Computed values

formula & system & functional & remark & result \\
\hline
amorphous HfO2 surface with OH at an areal density of 6.7 nm⁻² & surface Hf atom (bonded to 6 O, and to F of the adsorbate; 3.2 Å below the adsorbate-free surface's top heavy atom; one of 2 alike) beside intact adsorbed HfF4, surface concentration Γ = 0.84 nm⁻² & PBEsol ΔSCF on r2SCAN+rVV10 geometries & its lab check passed, but had no case like this; one small patch, and a learned potential made the glass; its calibration, in a metal, may not carry over; less sure for a transition metal in a compound & Hf 4f7/2 XPS peak position on a binding-energy scale zeroed at the adsorbate-free surface's vacuum level and calibrated with one measured line 20.62 eV \\
otherwise unpassivated GaN(10-10) surface & reaction H* + H* → H2(g) (recombinative desorption) at two bonded surface atoms (Ga-H and N-H), periodic surface cell, 1.32 nm² & RPBE//r2SCAN+rVV10 & r2SCAN+rVV10 missed its lab check on barriers & activation energy Ea 2.40 eV; Eb,rev referenced to the adsorbed products 0.79 eV \\
TaO(OH)2–OTaO(OH)2 + H3O⁺(aq) (Ta–O acid hydrolysis, Ta2O5 cluster model) & with 4 extra water molecules treated explicitly, 1 mol L⁻¹ etchant, via hydrolysis & LC-ωPBE-D3(BJ)/SMD//B3LYP-D4 & this method missed its lab check; includes the metal's uptake of water; the metal may hold too few waters; forms with a further bridge, which can be much lower, were left out & Gibbs free energy of the reactant complex relative to the separated reactants at 25 °C -86.7 kJ mol⁻¹; free energy barrier to Ta–O bond breaking measured from the isolated reactants at 25 °C -16.3 kJ mol⁻¹; G_rel of the product complex (25 °C, reference: infinitely separated reactants) -38.0 kJ mol⁻¹ \\
Si-O bond breaking by H2O, with assistance from H2SO4, in the water-solvated Si(OSiH3)2F-OSiH3 cluster model of SiO2 & microsolvated by 3 additional H2O, c(preassociated etchant) = 1 mol/L, associative path & ωB97M-V/C-PCM//B3LYP-D4 & this method missed its lab check; the change with temperature is unreliable & log10 k (Eyring, per bond, k in s⁻¹, 80 °C, 1 M preassociated etchant) -0.9; log10 k (Eyring, per bond, k in s⁻¹, 160 °C, 1 M preassociated etchant) -0.3 \\
CH2C(O)CHCHCHCHCH* → CH2C(O)CHCHCH* + C2H2* on Mo(110) & - & harmonic transition-state theory on rev-vdW-DF2 & this method missed its lab check on barriers & 200 °C forward rate constant, log10(k/s⁻¹) 5.3; 300 °C forward rate constant, log10(k/s⁻¹) 6.7; 400 °C forward rate constant, log10(k/s⁻¹) 7.6; log10 of the site-normalized backward rate constant in s⁻¹ at unit coverages, 300 °C -2.0 \\
a free-standing (101) film of 8 cation layers cut from polar orthorhombic (Pca21) Hf0.5Zr0.5O2 & polar axis c, Hf and Zr in alternate planes, with 2 × (F⁻ added on the positive face and O replaced by F on the negative face) per 37 Å² cell & one-shot HSE06 on r2SCAN+rVV10 orbitals and geometries & not checked against measurements; it may have no barrier to the lower form; only metastable; the k-mesh can miss a band edge & bulk-based EA of the positively polarized surface 1.17 eV; electron affinity (EA) based on the bulk conduction band edge, on the face with negative polarisation charge 2.32 eV \\
low-density a-InGaZnO4 model with ρ = 5.53 g·cm⁻³ & O atom (bonded to 2 In and 1 Zn; 3.04 Å from the defect) (the lower in coupling of 2 such) at an O vacancy holding one H (charge +1; as H on metal; the missing O was bonded to 3 In and 1 Zn; nearest metals In at 1.8 Å, In at 2.5 Å, In at 2.8 Å, In at 2.9 Å and Zn at 3.0 Å) & HSE06 on r2SCAN geometries & such values missed their lab check; a learned potential made the glass & C_Q (e²qQ/h) of ¹⁷O 5.59 MHz \\
vacancy-compensated Y-doped Hf0.5Zr0.5O2 (monoclinic, P21/c) with 6.25% Y on cation sites and 1.56% vacancies on O sites & film constrained in plane to the (111) net of the polar phase, biaxially strained by +2%, own lowest-energy orientation, alloy modeled by one Hf15Zr15Y2O63 SQS & r2SCAN+rVV10 & - & effective coordination number (ECN) of O 3.4; average first-shell bond length of O 2.131 Å \\
initially unpassivated silver (111) surface with iodine adsorbed to an areal density of 4.6 atoms/nm² & removal of one surface atom as Ag(g), 0.86 nm^2 surface supercell & RPBE//r2SCAN+rVV10 & not checked against measurements; an upper bound & energy of removal at the most favourable site found, using surface ligands where any are needed 2.16 eV \\
Si(111):H with one H on every top-layer Si atom, after uptake of 5.2 HCl per nm² & 1.15 nm^2 surface supercell & RPBE//r2SCAN+rVV10 & a rebuilt layer, which a real surface needn't reach; r2SCAN+rVV10 missed its lab check on level shifts & surface-modification-induced change in vacuum level relative to the electrostatic potential at the slab center 0.62 eV \\
bare (110)-oriented tungsten surface & surface W atom (bonded to 10 W, and to O of the adsorbate; 0.1 Å above the adsorbate-free surface's top heavy atom) beside intact adsorbed EtOH, surface concentration Γ = 0.88 nm⁻² & r2SCAN on r2SCAN+rVV10 geometries & - & Q_Bader of W (ground state) 0.23 e; Bader charge of W with the core hole (hole charge included) -0.34 e \\
polar orthorhombic (Pca21) Hf0.5Zr0.5O2 with Ge on 6.25% of the cation sites & (111) film at -1% biaxial strain, one quasi-random Hf15Zr15Ge2O64 cell, single domain, axis 1 the long one and 3 along the polarization as counted from fluorite & LDA & not checked against measurements & elastic modulus C11 382 GPa; elastic modulus C22 395 GPa; elastic modulus C33 389 GPa; elastic modulus C23 140 GPa; elastic modulus C13 127 GPa; elastic modulus C12 157 GPa \\